DFT results

r2SCAN+rVV10 predicts that tin(II) hydrogen phosphate (SnHPO4) (No. 14) has a crystal density of 4.06 g cm⁻³, an energy above the lowest-energy combination of other phases of -22 meV per atom and a cohesion energy of 4.87 eV per atom. Experimentally, it has a density of 4 g/cm³.